{"formula": "rhombohedral MgCdTe2", "sg": "R3m, rhombohedral", "xc": "PBE", "formation energy [eV/atom]": -0.67}
{"formula": "cubic Na2TaNbO6", "sg": "Fm-3m, cubic", "xc": "PBEsol", "formation energy [eV/atom]": -2.65}
{"formula": "TiWMoSi6", "sg": "Fmm2", "xc": "PBEsol", "formation energy [eV/atom]": -0.53}
{"formula": "Ca2MgCdN2I2", "sg": "Cmm2", "xc": "PET-OMat-S (machine-learned potential)", "formation energy [eV/atom]": -0.72}
{"formula": "monoclinic MgInGaSnN4", "sg": "Pm, monoclinic", "xc": "PBE", "remark": "doubtful: it includes the strain energy of another functional's geometry", "formation energy [eV/atom]": -0.19}
{"formula": "tetragonal Li2CaI4", "sg": "P-42m, tetragonal", "xc": "PET-OMAD-S (machine-learned potential)", "formation energy [eV/atom]": -1.43}
{"formula": "tetragonal Ga3PSb2", "sg": "I4/mmm, tetragonal", "xc": "r2SCAN+rVV10", "remark": "doubtful: it includes the strain energy of another functional's geometry", "formation energy [eV/atom]": 0.10}
{"formula": "orthorhombic In2B3N4P", "sg": "Imm2, orthorhombic", "xc": "PET-OMat-S+D3(BJ) (machine-learned potential)", "formation energy [eV/atom]": -0.10}